{"compound": "Ba3Ge4S", "space_group": "Pnma, no. 62", "method": "HSEsol", "calculated band gap [eV]": 1.01}
{"compound": "zinc-blende indium monoantimonide", "system": "(110) slab", "method": "r²SCAN", "CH4 adsorption energy ΔE_ads in the molecular state from r2SCAN [eV]": -0.09}
{"compound": "Hf4P3S4Si9Ta4", "space_group": "P4mm, no. 99", "method": "r²SCAN", "calculated band gap [eV]": 0.00}
{"compound": "AlCaRu", "space_group": "Imma, no. 74", "system": "(101) slab", "method": "r²SCAN", "N2 adsorption energy ΔE_ads in the molecular state from r2SCAN [eV]": -1.07}
{"compound": "HfNb3Se2", "space_group": "C2/m, no. 12", "system": "(201) slab", "method": "r2SCAN+rVV10", "workfunction [eV]": 3.95}
{"compound": "stannite Cu2HgSiTe4", "space_group": "I-42m", "system": "(001) surface", "method": "r²SCAN", "E_vac − E_VBM [eV]": 4.75}
{"compound": "RhCuZn2Sb2", "space_group": "I-42d", "system": "(110) surface", "method": "r2SCAN+rVV10", "workfunction [eV]": 4.75}
{"compound": "As2GeS2Zn3", "space_group": "P-4m2, no. 115", "method": "r²SCAN", "ρ_calc [g/cc]": 4.76, "formation energy ΔE_cp relative to the most competing phases [meV atom⁻¹]": 30, "atomisation energy per atom [eV per atom]": 3.05}
{"compound": "Mn7Fe5Ge6", "space_group": "Amm2", "method": "r²SCAN", "heat of formation [eV per atom]": -0.14}
{"compound": "Zr2TiGeO8", "space_group": "I-42m", "method": "r²SCAN", "total magnetic moment per atom [μB/atom]": 0.00}
{"compound": "PbS2Sr", "space_group": "P4/mmm, no. 123", "system": "(111) slab", "method": "r2SCAN+rVV10", "surface energy [J m⁻²]": 0.63}
{"compound": "LiN3Sn2", "space_group": "Cmc21, no. 36", "method": "r²SCAN", "ρ_calc [g/cc]": 5.62, "atomisation energy per atom [eV per atom]": 3.87}
{"compound": "L11 PtCu", "space_group": "R-3m", "system": "(01-15) surface", "method": "r²SCAN", "surface energy [J m⁻²]": 1.96}
{"compound": "HoIrPb", "space_group": "P-62m, no. 189", "method": "r²SCAN", "shear modulus μ [GPa]": 48, "elastic modulus (E) [GPa]": 127}
{"compound": "Ga3VZn3", "space_group": "R-3m, no. 166", "method": "r²SCAN", "ρ_calc [g/cc]": 6.96, "formation energy ΔE_cp relative to the most competing phases [meV atom⁻¹]": 8, "atomisation energy per atom [eV per atom]": 2.63, "total density of states (TDOS) at E_F [per eV per atom]": 0.25}
{"compound": "H2N3Th2", "space_group": "R-3m, no. 166", "method": "r2SCAN+D4", "shear modulus μ [GPa]": 31, "elastic modulus (E) [GPa]": 80}
{"compound": "Cl5OTe7W", "space_group": "Pcca, no. 54", "method": "r2SCAN+rVV10", "K_0 [GPa]": 25}
{"compound": "Sr3Ru8O16", "space_group": "P-1", "system": "(001) surface", "method": "r²SCAN", "surface energy [J m⁻²]": 0.67}
{"compound": "Ni2AlSn2", "space_group": "P-3m1", "method": "GGA-PBEsol", "V/N [Å³/atom]": 16.5}
{"compound": "Cu3Na5O12Ti4", "space_group": "C2/m, no. 12", "method": "r²SCAN", "V/N [Å³/atom]": 11.3}
{"compound": "alpha-stannous selenide", "space_group": "Pnma, no. 62", "method": "r2SCAN+rVV10", "shear modulus μ [GPa]": 20, "elastic modulus (E) [GPa]": 48, "measured": "shear modulus = 16 GPa (α), Young's modulus = 26.4 GPa (ultrasonic pulse echo)"}
{"compound": "HfZrO4 (hafnium zirconate)", "space_group": "P2/c, no. 13", "method": "r²SCAN", "ρ_calc [g/cc]": 7.47, "atomisation energy per atom [eV per atom]": 7.64}
{"compound": "α-tungsten hemicarbide", "space_group": "P-3m1, no. 164", "system": "(01-11) slab", "method": "r²SCAN", "workfunction [eV]": 4.55, "measured": "W2C (phase not stated): work function = 4.58 eV (thermionic emission)"}
{"compound": "B16Mo19Si5", "space_group": "P-4m2, no. 115", "method": "r²SCAN", "total magnetic moment per atom [μB/atom]": 0.00}